DFT results

- TeAsI (space group Cm), Pm chemical order, 50% hetero-pairs: rev-vdW-DF2 energy relative to the P21/m ordering -4.330 meV atom⁻¹
- ScBiS3 (space group P-1), P-1 chemical order, 58% hetero-pairs: HSE06 (remark: doubtful: it includes the strain energy of another functional's geometry) energy relative to the P21/m ordering 29.58 meV atom⁻¹
- SbAsTe3 (space group Pm), Pm chemical order, 50% hetero-pairs: PBEsol energy relative to the P21/m ordering -0.183 meV atom⁻¹
- SbSeCl (space group Cm): LDA (remark: doubtful: it includes the strain energy of another functional's geometry) energy relative to the P21/m ordering -3.617 meV atom⁻¹
- ordered MoS0.5Se1.5 (space group Cm): r2SCAN+D3(BJ) energy relative to the P21/m ordering 3.617 meV atom⁻¹